DFT results

- adsorbed ZnF2 on Mo(110): rev-vdW-DF2 (remark: an adsorbate has partly split; some starts fell apart, so it may be short-lived) zero-point energy change on adsorption 0 eV, net Bader charge on the adsorbate -1.03 e, work function change on adsorption (one adsorbate per 1.12 nm²) 0.05 eV, highest harmonic wavenumber of the adsorbate 418 cm-1
- adsorbed CH3I on Ir(111): rev-vdW-DF2 zero-point energy change on adsorption 0.02 eV, net Bader charge on the adsorbate 0.29 e, work function change on adsorption (one adsorbate per 1.03 nm²) -1.09 eV, highest harmonic wavenumber of the adsorbate 3097 cm-1
- CH2C(NH2)NH2 adsorbed on the Ni/Si-terminated NiSi(111) surface: rev-vdW-DF2 zero-point energy change on adsorption 0.06 eV, net Bader charge on the adsorbate -1.24 e, work function change on adsorption (one adsorbate per 1.16 nm²) -0.81 eV, highest harmonic wavenumber of the adsorbate 3470 cm-1
- adsorbed N2H4 on Ru(10-15): rev-vdW-DF2 zero-point energy change on adsorption 0.07 eV, net Bader charge on the adsorbate 0.17 e, work function change on adsorption (one adsorbate per 1.35 nm²) -0.98 eV, highest harmonic wavenumber of the adsorbate 3413 cm-1